{"compound": "m-HfO₂", "system": "oxygen-site nitrogen, O site in a shell of 3 Hf, mean radius 2.08 Å, charge states +2 and +1 with net moments of 1 μB and 0 μB respectively, the +1 state being metastable", "method": "HISS", "remark": "it has rearranged away from the named sites; one charge is never the lowest (negative U); the host also self-traps holes; such values missed their lab check", "photon energy of vertical emission on hole capture at charge +1, if radiative [eV]": 0.95, "vertical excitation energy from the VBM to the defect level, initial charge state +2 [eV]": 4.10}
{"compound": "β-Si₃N₄", "system": "silicon-site chromium, spin magnetic moments of 2 and 3 μB in charge states 0 and -1, respectively", "method": "HISS + one-dimensional multiphonon theory with HSE06 coupling", "remark": "other routes probably dominate; depends on where the coupling is taken; such values missed their lab check badly, and real capture can be far faster", "σ_p (direct multiphonon, 300 K, q = -1) [cm²]": 1.2e-21}
{"compound": "polar dissociation of an isolated C₂F₅Br molecule to CF₂Br⁺ and CF₃⁻ by electron impact", "system": "parent molecule: bromopentafluoroethane", "method": "CCSD(T)//ωB97X-D3(BJ)", "remark": "not checked against measurements", "0 K thermochemical limit for the reaction [eV]": 10.58}
{"compound": "amorphous Al₂O₃ surface with an OH density of 7.2 nm⁻²", "system": "reaction Mo(CO)6 → Mo(CO)5* + CO at a full inhibitor layer of trichloro(propyl)silane (bound by Si(nPr)Cl3 + H* → SiC3H7Cl2* + HCl; 2.7 per nm²), 1.11 nm² periodic slab, gas held at 10 Pa", "method": "transition-state theory on ωB97M-V//r2SCAN+rVV10", "remark": "not checked against measurements; a higher saddle may lie on the way; one patch of a glass that a learned potential made; the slab has a lower form; with estimated vibrations", "Arrhenius parameter E_a for the rate constant from the adsorbed state at 250 °C [eV]": 3.50, "common logarithm of the forward reaction rate coefficient (per second, from the adsorbed state) at 250 °C": -21.4, "log k_b (base 10, backward reaction, s⁻¹) at 250 °C": 7.9, "log10 of the reaction probability per impingement at T = 250 °C": -31.2}
{"compound": "Ni:HfO₂ in the antipolar Pbca phase, 3.12 cation% Ni, with compensating V_O on 1.56% of O sites", "system": "fully relaxed, single Hf₃₁NiO₆₃ SQS", "method": "r2SCAN", "remark": "not checked against measurements", "ΔE vs. Pca2_1 [meV per formula unit]": -7.9}
{"compound": "a-GeS₂", "system": "one He atom, energetically preferred site in one glass model, centered 3.11 Å from the nearest atom of the unperturbed network, closest approach He–S at 3.15 Å", "method": "rev-vdW-DF2 on r2SCAN+rVV10 geometries", "remark": "not checked against measurements; a learned potential made the glass", "solution energy E_sol (gas-phase reference, negative = bound) [eV]": -0.02}
{"compound": "amorphous Ga-Zn mixed oxide with a molar Ga-to-Zn ratio of 1:2", "system": "O atom (of those within 4 Å) whose 1s level changes most at an O vacancy holding one H (charge +1)", "method": "HSE06 on r2SCAN geometries", "remark": "such values missed their lab check; a learned potential made the glass; some sites include a lasting rearrangement of the glass", "¹⁷O C_Q magnitude (mean of 5 sites) [MHz]": 3.48, "lowest absolute value of C_Q(¹⁷O) across 5 sites [MHz]": 1.67, "maximum magnitude of the ¹⁷O quadrupolar coupling constant C_Q over 5 sites [MHz]": 6.16, "¹⁷O C_Q magnitude std. dev. (1σ, 5 sites) [MHz]": 1.88}
{"compound": "the gas-phase dissociation NiMe⁺ → Ni + CH3⁺", "method": "ωB97M-V//ωB97X-D3(BJ)", "remark": "not checked against measurements; the double hybrid and the other functionals disagree", "energy change on dissociation at 0 K [eV]": 4.27}
{"compound": "isolated neutral Sr–Cd atom pair", "system": "lowest electronic state found, relative to the separated-atom limit", "method": "scalar-relativistic LDA", "remark": "not checked against measurements", "interatomic potential energy U(r) at r = 0.7 Å [eV]": 912.2, "interatomic potential energy U(r) at r = 0.8 Å [eV]": 551.1, "interatomic potential energy U(r) at r = 0.9 Å [eV]": 335.3, "interatomic potential energy U(r) at r = 1 Å [eV]": 210.2, "interatomic potential energy U(r) at r = 1.1 Å [eV]": 136.1, "interatomic potential energy U(r) at r = 1.2 Å [eV]": 90.45}
{"compound": "dissociative ionization of gaseous SiH₂Cl₂ into SiH₂Cl + Cl⁺ + 2 e⁻ by electron impact", "method": "PBE0-D3(BJ)//ωB97X-D3(BJ)", "remark": "not checked against measurements", "0 K thermochemical limit for the reaction [eV]": 17.59}
{"compound": "gaseous GeH(OMe)⁺", "system": "doublet, cation of: hydrido(methoxo)germanium", "method": "ωB97X-D3(BJ)", "net Hirshfeld charge on the Ge atom [e]": 0.82, "Hirshfeld (stockholder) charge of the terminal H directly attached to the central Ge [e]": 0.07, "Hirshfeld (stockholder) charge of coordinated methoxide [e]": 0.10, "Hirshfeld ρ_s(Ge)": 0.61, "Hirshfeld N_α − N_β for the terminal H on the central Ge": 0.20, "Hirshfeld ρ_spin(OCH₃)": 0.19}
{"compound": "amorphous In-Ga-Zn oxide (In:Ga:Zn = 1:2:1)", "system": "Zn atom (bonded to 4 O; 3.94 Å from the defect) at an O vacancy holding one H (charge -1; as H on metal; the missing O was bonded to 3 Ga; nearest metals In at 1.6 Å, Zn at 1.7 Å, In at 2.6 Å, Ga at 2.7 Å and Zn at 3.9 Å)", "method": "r2SCAN", "remark": "not checked against measurements; a learned potential made the glass; metals trap two of the electrons, and in HSE06 such forms are almost never as stable as charge +1; without the cell's charged background, about 0.2 eV higher per unit of positive charge; with the core hole its sign may differ", "Zn 1s binding energy shift without final-state effects, relative to the Zn average in the defect-free film [eV]": 0.24, "initial-state chemical shift of the Zn 1s XPS binding energy from the same atom's defect-free value [eV]": -0.17}
{"compound": "alpha-Ge", "system": "vanadium interstitial, spin magnetic moments of 3 and 4 μB in charge states +2 and +1, respectively", "method": "r2SCAN", "remark": "this method missed its lab check", "charge-state transition level (2+/1+) referenced to the VBM [eV]": 0.17, "charge-state transition level (2+/1+) under the CBM [eV]": 0.28}
{"compound": "polar orthorhombic (Pca21) Hf0.5Zr0.5O2 with Sn on 18.8% of the cation sites", "system": "stress-free, one quasi-random Hf13Zr13Sn6O64 cell, single domain, axis 1 the long one and 3 along the polarization as counted from fluorite", "method": "PBEsol", "remark": "not checked against measurements", "C11 [GPa]": 243, "C22 [GPa]": 359, "C33 [GPa]": 341, "C23 [GPa]": 107, "C13 [GPa]": 47, "C12 [GPa]": 96}
{"compound": "low-density amorphous InGaZnO₄ (5.53 g/cm³)", "system": "O atom (bonded to 2 Ga; 3.93 Å from the defect) at an O vacancy holding one H (charge -1; as H on metal; the missing O was bonded to 1 In and 2 Zn; nearest metals Zn at 1.2 Å, In at 1.9 Å, Zn at 2.1 Å, Ga at 3.1 Å and Zn at 3.7 Å)", "method": "HSE06 on r2SCAN geometries", "remark": "such values missed their lab check; a learned potential made the glass; metals trap two of the electrons, and in HSE06 such forms are almost never as stable as charge +1; includes a lasting rearrangement of the glass; the sign means little, as η is near 1", "¹⁷O NMR quadrupolar coupling parameter C_Q [MHz]": 5.54}
{"compound": "amorphous In-Zn oxide (In:Zn = 1:3)", "system": "O atom (bonded to 2 In and 1 Zn at 2.00 to 2.12 Å), defect-free, quenched sample 3", "method": "r2SCAN with semicore states", "remark": "such values missed their lab check; a learned potential made the glass", "¹⁷O NMR quadrupolar coupling parameter C_Q [MHz]": 4.04}
{"compound": "bare Mo(110) surface", "system": "ordered monolayer of the carboxylic acid C9H18O2 (R-COOH → RCOO* + ½ H2, R = octyl), 4.77 molecules/nm², 1 per cell", "method": "optB88-vdW on rev-vdW-DF2 geometries", "remark": "not checked against measurements; noisy by about 0.05 eV", "work function of the surface without the monolayer [eV]": 4.84}
{"compound": "SiH4 adsorbed on Sc/Si-terminated ScSi(010) (axes c < a < b)", "method": "detailed balance with unit sticking on r2SCAN+rVV10//rev-vdW-DF2", "remark": "the same calculation in rev-vdW-DF2 missed its lab check on binding energies", "log10 of the desorption rate constant in s⁻¹ at 200 °C": 3.1, "log10 of the desorption rate constant in s⁻¹ at 300 °C": 5.2, "log10 of the desorption rate constant in s⁻¹ at 400 °C": 6.7}
{"compound": "initially bare AlN(10-10), after adsorbing 3.2 HCl per nm²", "system": "0.93 nm² cell", "method": "r2SCAN+rVV10", "pre-modification mean Bader charge of surface N that becomes bonded to 1 added H [e]": -2.42, "mean net atomic charge (Bader) after modification, surface N with 1 added H neighbors [e]": -2.08, "initial mean bond distance to back-bonded Al neighbours, intact bonds, for surface N that takes up 1 added H [angstrom]": 1.804, "d_bb(N–Al), mean over intact back bonds, after modification, surface N bonded to 1 added H [angstrom]": 1.884}
{"compound": "α-quartz SiO₂", "space_group": "P3₂21", "system": "silicon self-interstitial, spin magnetic moments of 1 and 0 μB in charge states +3 and +2, respectively", "method": "HSE06", "remark": "one charge is never the lowest (negative U); an unsure charge correction", "mass-weighted structural difference ΔQ = (Σ m_i ΔR_i²)^½ between charge states +3 and +2 [amu^½ Å]": 3.59, "largest single-atom relaxation between charge states +3 and +2 [angstrom]": 0.29}
{"compound": "SiH₂Br₂* on Si-terminated C54-TiSi₂(111)", "method": "rev-vdW-DF2", "remark": "some starts fell apart, so it may be short-lived", "shortest Si–Ti bond length between adsorbate and surface [angstrom]": 2.65, "shortest Si_ads–Si_surf distance [angstrom]": 2.75, "shortest H–Si bond length between adsorbate and surface [angstrom]": 1.75, "shortest H–Ti bond length between adsorbate and surface [angstrom]": 1.82, "longest Br-Si bond length in the adsorbate [angstrom]": 2.31, "longest Si-H bond length in the adsorbate [angstrom]": 1.90}
{"compound": "gas-phase silylation Pt(acac)2 + Si2H6 → Pt(SiH3)(acac) + SiH3OC(CH3)(CHC(CH3)(O))", "system": "acac: acetylacetonate", "method": "PW6B95-D3(BJ)//ωB97X-D3(BJ)", "remark": "not checked against measurements; a species has a lower, rearranged form", "reaction enthalpy ΔH_r (298 K) [kJ/mol]": 58.6}
{"compound": "amorphous WO3 with 4.1 OH per nm² (a model of tungsten's native oxide)", "system": "reaction Hf(OtBu)4 → Hf(OtBu)3* + OtBu* (Hf(OtBu)4 = tetrakis(tert-butoxo)hafnium), 1.46 nm² cell", "method": "ωB97M-V//r2SCAN+rVV10", "remark": "r2SCAN+rVV10 missed its lab check on barriers; a higher saddle may lie on the way; one patch of a glass that a learned potential made", "reaction barrier from the adsorbed state [eV]": 0.20, "E_TS − E(separated reactants) [eV]": -1.34}
{"compound": "polar orthorhombic (Pca21) Hf0.5Zr0.5O2 with Sn on 6.25% of the cation sites", "system": "(001) film at +2% biaxial strain, one quasi-random Hf15Zr15Sn2O64 cell", "method": "HSE06 on r2SCAN+rVV10 geometries", "remark": "not checked against measurements", "calculated E_gap (counting any defect levels) [eV]": 5.41}
{"compound": "AlClI₂* dissociation to AlClI* + I* on the CoAl(110) surface exposing both Al and Co", "method": "harmonic transition-state theory on optB88-vdW//rev-vdW-DF2", "remark": "the same calculation in rev-vdW-DF2 missed its lab check on barriers; a bond is so stretched that an adsorbate may be little more than its pieces", "log10 of the reverse reaction rate per site in s⁻¹ at unit coverages and 300 °C": 7.3}
{"compound": "TiN(100) (clean surface)", "system": "reaction Ru(tmm)(CO)3 → Ru(tmm)(CO)2* + CO* (Ru(tmm)(CO)3 = tricarbonyl(trimethylenemethane)ruthenium) at a full inhibitor layer of CF3COOH (bound by CF3COOH → C2O2F3* + ½ H2; 5.6 per nm²), less one molecule per cell,, surface cell area 1.78 nm²", "method": "r2SCAN+rVV10", "remark": "not checked against measurements", "ΔE_rxn (separated reactants → adsorbed products) [eV]": 0.30}
{"compound": "ZrCp(NMe2)3 adsorbed on hydroxylated hexagonal La2O3(0001), with 10.0 OH per nm²", "system": "coverage 0.83 per nm², intact", "method": "ωB97M-V//r2SCAN+rVV10", "remark": "not checked against measurements; one of several forms of this termination; the surface is metastable, as it has a lower form", "adsorption energy, defined as E(adsorbate/surface) − E(surface) − E(free adsorbate) [eV]": -1.28}
{"compound": "wurtzite GaN with 16.7% Mg and 16.7% Zr on the cation sublattice", "system": "(0001) thin film under 0% biaxial strain, one quasirandom Ga₃₂Mg₈Zr₈N₄₈ supercell", "method": "r2SCAN", "remark": "not checked against measurements", "ε_11^S (static, ⊥ c)": 10.77, "c-axis static dielectric constant, strain-clamped": 13.47}
{"compound": "clean GaAs(110)", "system": "reaction Al(CH3)3(g) → Al(CH3)2* + CH3* (dissociative adsorption; Al(CH3)2 goes to the As atom and CH3 to the Ga atom) at two bonded surface atoms (bare Ga and bare As), 1.35 nm² cell", "method": "RPBE//r2SCAN+rVV10", "remark": "not checked against measurements", "E_ads before reaction (negative = bound) [eV]": 0.00, "ΔE_rxn from the separated reactants to the product [eV]": -0.01}
{"compound": "anatase (TiO₂)", "system": "oxygen-site nitrogen adjacent to titanium-site yttrium, charge state +1, C1 symmetry", "method": "r2SCAN", "length of the defect's N-O bond [angstrom]": 1.349, "net spin magnetic moment [μ_B]": 1}
{"compound": "Si on Hf's site in a stack of orthorhombic Hf0.5Zr0.5O2 between W(001) electrodes", "system": "1.0 Å from the electrode's outer plane at interface 1, at a site bonded to 6 O, 7.5×10¹³ per cm²", "method": "LAK", "remark": "one site in one model; the defect moves or rebonds away from this site; includes a wider rearrangement of the stack; only its sign was checked against measurements", "change in the barrier to electrons at the gate electrode (positive when the effective work function goes up) [eV]": 0.15}
{"compound": "N on O's site in amorphous In-Zn oxide (In:Zn = 2:1)", "system": "at an O site originally bonded to Zn at 1.90 Å, In at 2.05 Å, In at 2.08 Å", "method": "DD-PBE0", "remark": "a learned potential made the glass; not checked against measurements, and a related check on crystals missed; one site in one model; includes a lasting rearrangement of the glass", "charge-state transition level (1+/1−) under the CBM [eV]": 0.66, "charge-state transition level (1+/1−) referenced to the VBM [eV]": 1.93}